DFT results

When a MoSe2/WSe2/MoSe2 trilayer with AbA CaC AcA stacking (bottom to top) (sites labeled bottom to top, uppercase for anions and lowercase for cations, strained to the same lattice parameter) is calculated with r²SCAN+rVV10 (remark: not checked against measurements), the contribution of layer 2 from the bottom to the conduction band minimum is 0.00 % and the contribution of layer 3 from the bottom to the conduction band minimum is 100 %.

When the AbA BaB AbA configuration of a MoS2/WS2/MoS2 heterostack (bottom → top) (sites labeled bottom to top, uppercase for anions and lowercase for cations, strained to the same lattice parameter) is calculated with r²SCAN+rVV10 (remark: not checked against measurements), the contribution of layer 2 from the bottom to the conduction band minimum is 0.00 % and the contribution of layer 3 from the bottom to the conduction band minimum is 50 %.